{"formula": "first transition state in the aqueous cleavage of the B-N bond of B(NH2)(OH)-NHB(NH2)2 (a cluster model of boron nitride) by water", "case": "3 further explicit waters, in pure water, associative path; at this point: B-O forms", "xc": "ωB97M-V/SMD//B3LYP-D4", "Wiberg bond order between the central B and the leaving N": 0.95, "net atomic charge of the boron centre from intrinsic atomic orbitals [e]": 0.81, "partial charge on the leaving nitrogen from intrinsic atomic orbital analysis [e]": -0.85, "Wiberg bond index of the forming B–O bond": 0.32}
{"formula": "the second intermediate in the aqueous cleavage of the B-N bond of B(NH2)2-NHB(NH2)2 (a cluster model of boron nitride) by F⁻", "case": "3 further explicit waters, etchant at 1 mol/L, associative path; at this point: adduct", "xc": "ωB97M-V/SMD//B3LYP-D4", "Wiberg bond order between the central B and the leaving N": 0.63, "net atomic charge of the boron centre from intrinsic atomic orbitals [e]": 0.83, "partial charge on the leaving nitrogen from intrinsic atomic orbital analysis [e]": -0.72, "Wiberg bond index of the newly formed B–F bond": 0.66}